[DFT (r2SCAN)] hexagonal WC (P-6m2, #187), WC structure, sheared on (0001) along [1-100] with a constant superimposed hydrostatic tensile stress of 2 GPa, otherwise relaxed, stress and strain measured from the prestressed state: length of the most stretched W–C bond at 14% shear strain = 2.439 Å, length of the most stretched W–C bond at 15.5% shear strain = 2.487 Å, length of the most stretched W–C bond at 17.5% shear strain = 2.558 Å, length of the most stretched W–C bond at 21% shear strain = 2.678 Å